Computed values

- ordered Ag4Al0.5Ga2.5 in #6: BEEF-vdW (remark: doubtful: it includes the strain energy of another functional's geometry) energy of mixing from Ag4Al3 and Ag4Ga3 in the R3m structure 3.394 meV/atom